Within r2SCAN, PbHfO3 (R3c) is found to have an electron effective mass for density of states calculations of 0.82 m₀, a lightest principal electron mass of 0.38 m₀, a largest principal value of the conduction-band effective mass tensor of 0.39 m₀, an interband spacing to the next-higher band at the electron band edge of 1.40 eV, a DOS effective mass m_d* for holes of 2.68 m₀ and an effective hole mass m_h* along the direction of smallest mass of 1.04 m₀.
Within r2SCAN+rVV10, SrMgGe (Pnma) is found to have an electron effective mass for density of states calculations of 0.53 m₀, a lightest principal electron mass of 0.12 m₀, a largest principal value of the conduction-band effective mass tensor of 0.96 m₀, an interband spacing to the next-higher band at the electron band edge of 0.24 eV, a DOS effective mass m_d* for holes of 0.63 m₀ and an effective hole mass m_h* along the direction of smallest mass of 0.31 m₀.
CuHgSeCl (Pbam) was studied in r2SCAN+D4, where its electron effective mass for density of states calculations equals 0.39 m₀, its closest approach in energy of the next band to the lowest conduction band in the vicinity of the CBM equals 0.20 eV, its lightest principal electron mass equals 0.33 m₀, its largest principal value of the conduction-band effective mass tensor equals 0.59 m₀, its interband spacing to the next-higher band at the electron band edge equals 0.26 eV and its DOS effective mass m_d* for holes equals 3.24 m₀.
Within r2SCAN, Rb9Tl7V8O28 (P3m1) is found to have an electron effective mass for density of states calculations of 5.83 m₀, a lightest principal electron mass of 1.70 m₀, an interband spacing to the next-higher band at the electron band edge of 0.00 eV, a DOS effective mass m_d* for holes of 1.00 m₀, an effective hole mass m_h* along the direction of smallest mass of 0.80 m₀ and an effective hole mass m_h* along the direction of largest mass of 1.87 m₀.
Within r2SCAN, Mn3As2 (Pn-3m) is found to have an electron effective mass for density of states calculations of 2.29 m₀, a lightest principal electron mass of 1.04 m₀, a largest principal value of the conduction-band effective mass tensor of 1.04 m₀, an interband spacing to the next-higher band at the electron band edge of 0.55 eV, a DOS effective mass m_d* for holes of 7.05 m₀ and an effective hole mass m_h* along the direction of smallest mass of 1.34 m₀.
Ca2AsI (R-3m) was studied in r2SCAN+rVV10, where its electron effective mass for density of states calculations equals 1.109 m₀, its lightest principal electron mass equals 0.43 m₀, its largest principal value of the conduction-band effective mass tensor equals 0.476 m₀, its interband spacing to the next-higher band at the electron band edge equals 1.43 eV, its DOS effective mass m_d* for holes equals 2.449 m₀ and its effective hole mass m_h* along the direction of smallest mass equals 1.433 m₀.
Within r2SCAN+rVV10, CuPt-ordered InAlP2 (R3m) is found to have an electron effective mass for density of states calculations of 0.83 m₀, a lightest principal electron mass of 0.29 m₀, a largest principal value of the conduction-band effective mass tensor of 0.39 m₀, an interband spacing to the next-higher band at the electron band edge of 0.60 eV, a DOS effective mass m_d* for holes of 1.19 m₀ and an effective hole mass m_h* along the direction of smallest mass of 0.34 m₀.
Sr3Sc2O5I2 (I213) was studied in r2SCAN+rVV10, where its electron effective mass for density of states calculations equals 0.39 m₀, its lightest principal electron mass equals 0.40 m₀, its largest principal value of the conduction-band effective mass tensor equals 0.40 m₀, its interband spacing to the next-higher band at the electron band edge equals 0.66 eV, its DOS effective mass m_d* for holes equals 1.96 m₀ and its effective hole mass m_h* along the direction of smallest mass equals 2.15 m₀.
Na2Sb4O7 (C2/c) was studied in r2SCAN, where its electron effective mass for density of states calculations equals 1.76 m₀, its lightest principal electron mass equals 0.88 m₀, its largest principal value of the conduction-band effective mass tensor equals 1.66 m₀, its interband spacing to the next-higher band at the electron band edge equals 0.23 eV, its DOS effective mass m_d* for holes equals 2.73 m₀ and its effective hole mass m_h* along the direction of smallest mass equals 1.68 m₀.
Within r2SCAN+D4, GaTeCl (Pnnm) is found to have an electron effective mass for density of states calculations of 1.44 m₀, a closest approach in energy of the next band to the lowest conduction band in the vicinity of the CBM of 0.00 eV, a lightest principal electron mass of 0.20 m₀, a largest principal value of the conduction-band effective mass tensor of 3.91 m₀, an interband spacing to the next-higher band at the electron band edge of 0.14 eV and a DOS effective mass m_d* for holes of 0.75 m₀.
Bi2O2ICl (P4mm) was studied in r2SCAN+rVV10, where its electron effective mass for density of states calculations equals 0.44 m₀, its lightest principal electron mass equals 0.29 m₀, its largest principal value of the conduction-band effective mass tensor equals 1.05 m₀, its interband spacing to the next-higher band at the electron band edge equals 0.69 eV, its DOS effective mass m_d* for holes equals 3.25 m₀ and its effective hole mass m_h* along the direction of smallest mass equals 0.52 m₀.
K2AgAsCl6 (Fm-3m) was studied in r2SCAN+rVV10, where its electron effective mass for density of states calculations equals 0.89 m₀, its lightest principal electron mass equals 0.36 m₀, its largest principal value of the conduction-band effective mass tensor equals 0.36 m₀, its interband spacing to the next-higher band at the electron band edge equals 2.37 eV, its DOS effective mass m_d* for holes equals 1.00 m₀ and its effective hole mass m_h* along the direction of smallest mass equals 0.38 m₀.